Calculated properties

* wurtzite ZnO with Mg on 16.7% of the cation sites, (0001) film at +3% biaxial strain, one quasi-random Zn40Mg8O48 cell: r²SCAN (remark: not checked against measurements) electromechanical coupling factor kt² 22.5 %
* gaseous Ir(allyl)(CO)2⁻, doublet, anion of: (allyl)dicarbonyliridium: ωB97X-D3(BJ) distance from the Ir centre to the nearest ligand C atom 1.874 angstrom, longest Ir(center)–C(ligand) distance 2.168 angstrom, angle C-Ir-C 98 deg, smallest C-Ir-allyl angle 130 degrees, largest C-Ir-allyl angle 131 degrees
* gaseous MnOBr2⁻, quintet, anion of: dibromooxomanganese: ωB97X-D3(BJ) ZPE 0.080 eV
* bare Cu(111), full inhibitor layer of acetylacetone (enol) (bound by Hacac → C5H7O2* + ½ H2), 1.48 nm² cell, 2.7 molecules per nm²: rev-vdW-DF2//r²SCAN+rVV10 (remark: r2SCAN+rVV10 missed its lab check on layers' densities and losses) average reaction energy per molecule -0.27 eV, energy change on re-adsorption of the most loosely bound inhibitor molecule -0.21 eV
* Ru(0001) with one hcp-bound O atom per four top-layer Ru atoms (2×2 periodicity), Cl atom (bonded to Si; one of 3 alike) of intact adsorbed SiCl4, 0.99 nm⁻² coverage: r²SCAN on r²SCAN+rVV10 geometries (remark: at best metastable, as a reacted form is lower) ground-state Bader charge of Cl -0.72 e, Bader charge on Cl in the core-hole state, including the charge of the hole -0.05 e, Bader electrons gained by the adsorbate upon core-hole creation (overestimates the charge transfer) 0.49
* zinc-blende Ge0.5Si0.5, bismuth substituting for silicon, modeled as ordered, q = +1 defects at 1E20/cm³, no phonon scattering by electrons or holes: PBEsol (partly with r²SCAN force constants) + T-matrix and Boltzmann transport (remark: the same calculation in r2SCAN missed its lab check on dopants that give free carriers; from a small supercell, whose images affect the defect strongly; the real, disordered material conducts heat much less well) mean phonon relaxation rate due to defect scattering at 0.5 THz 0.092 ns⁻¹, mean phonon relaxation rate due to defect scattering at 1 THz 3.2 ns⁻¹, mean phonon relaxation rate due to defect scattering at 1.5 THz 260 ns⁻¹, mean phonon relaxation rate due to defect scattering at 2 THz 48 ns⁻¹, mean phonon relaxation rate due to defect scattering at 3 THz 44 ns⁻¹, mean phonon relaxation rate due to defect scattering at 4 THz 49 ns⁻¹
* polar orthorhombic HfO2 in Pca2_1, fluorine substituting for oxygen complexed with interstitial hydrogen, charge 0, at a 3-fold site of O, C1 symmetry, local vibrational mode: the 3rd highest of 3: PBEsol at r²SCAN's lattice harmonic vibrational frequency 1035 cm^-1
* GaN, layered hexagonal, buckling suppressed by constraint, Y dopant on 16.7% of cation sites, wz (0001) in-plane lattice, ε_∥ = 0%, 1 SQS, Ga40Y8N48: GGA-PBEsol (remark: not checked against measurements) a lattice parameter 3.287 angstrom, lattice constant c 5.126 angstrom
* gaseous Ru(CO)3(NH3), name: amminetricarbonylruthenium: ωB97M-V//ωB97X-D3(BJ) Ru 4d character of the vertically ionized orbital 77 %, Ru 5s character of the vertically ionized orbital 10 %, C 2p character of the vertically ionized orbital 6 %, O 2p character of the vertically ionized orbital 5 %, root-mean-square orbital radius r_rms of the electron removed by vertical ionization 1.4 angstrom
* O vacancy near the Al2O3/4H-SiC(0001) interface, 4.3 Å into amorphous Al2O3 from interface 2 (C face, (000-1), of 4H-SiC), site bonded to 3 Al: HSE (remark: one site in one model; a metastable level; this method missed its lab check) ε(+1/0) − E_VBM, 4H-SiC 1.47 eV, thermodynamic charge-transition level ε(+1/0) below the conduction-band minimum of 4H-SiC 1.67 eV, Fermi level above the amorphous Al2O3 VBM at which charge states +1 and 0 have equal formation energy 3.52 eV, E_C − E_t (+1/0, a-Al2O3) 1.92 eV
* α-cristobalite SiO2(101) surface with 4.9 single silanol groups per nm², C atom (in C4H13N2OZr; bonded to 3 H and N; C-N 1.45 Å) of the adsorbed product of the step O-Zr(NMe2)3* + H2O → O-Zr(NMe2)2(OH)* + HNMe2 (earlier: Zr(NMe2)4 binds at O-H and loses NMe2 as HNMe2), 0.61 nm⁻² coverage: r²SCAN on r²SCAN+rVV10 geometries (remark: the product may have lower forms) ground-state Bader charge of C 0.35 e, Bader charge on C in the core-hole state, including the charge of the hole -0.74 e, Bader electrons gained by the adsorbate upon core-hole creation (overestimates the charge transfer) 0.12
* the reaction Al(N(CH3)2)(acac)* → Al(acac)* + N(CH3)2* on Al/Co-terminated CoAl(110), acac: acetylacetonate: RPBE//rev-vdW-DF2 (remark: this method puts whole depositions too far uphill) reaction energy with each species adsorbed separately 0.37 eV